At the PBEsol+D3(BJ) level, orthorhombic As2 B3 In1 Sb2 [Amm2] ((001) biaxial strain, ε = -1.5%) shows an electronic density of states near the Fermi level (within about 0.2 eV) of 0.191 states/eV per atom.